Task: estimate the HSE06 + Boltzmann transport with a constant mean free path result for Li₂La₂Ge₃ in Cmcm (r2SCAN-relaxed structure, a < c < b) (remark: the same calculation in r2SCAN missed its lab check; so anisotropic that a polycrystal's value can lie far from the mean).
Answer: apparent carrier density 1/(e·abs(⟨R_H⟩)) at 295 K 1.02 ×10²² cm⁻³ and Hall mobility per nm of mean free path at 295 K 0.791 cm²/Vs

Task: estimate the LAK + Boltzmann transport with a constant mean free path result for Lu2Au2In in P4/mbm (r2SCAN structure) (remark: the same calculation in r2SCAN missed its lab check; so anisotropic that a polycrystal's value can lie far from the mean).
Answer: apparent carrier density 1/(e·abs(⟨R_H⟩)) at 295 K 6.12 ×10²² cm⁻³ and Hall mobility per nm of mean free path at 295 K 0.628 cm²/Vs

Q: What does LAK + Boltzmann transport with a constant mean free path give for L10 TiGa (structure optimized with r2SCAN) (remark: the same calculation in r2SCAN missed its lab check)?
A: The apparent carrier density 1/(e·abs(⟨R_H⟩)) at 295 K is 24.9 ×10²² cm⁻³ and the Hall mobility per nm of mean free path at 295 K is 0.252 cm²/Vs.

Q: What does HSE06 + Boltzmann transport with a constant mean free path give for Li2PdH2 in I4/mmm (r2SCAN structure) (remark: the same calculation in r2SCAN missed its lab check; so anisotropic that a polycrystal's value can lie far from the mean)?
A: The apparent carrier density 1/(e·abs(⟨R_H⟩)) at 295 K is 0.947 ×10²² cm⁻³ and the Hall mobility per nm of mean free path at 295 K is 1.69 cm²/Vs.